Computed values

Within DFT-r2SCAN, the zinc beryllium chromium sulfide ZnBeCr4S8 [F-43m] is found to have a shortest Be–S bond length of 2.17 Å, a shortest Zn–S bond length of 2.30 Å and a shortest Cr–S bond length of 2.38 Å.

La3Pd3In2Sn [Amm2] was studied in DFT-r2SCAN, where its shortest Pd–Sn bond length equals 2.81 Å, its shortest Pd–In bond length equals 2.84 Å and its shortest La–Pd bond length equals 3.13 Å.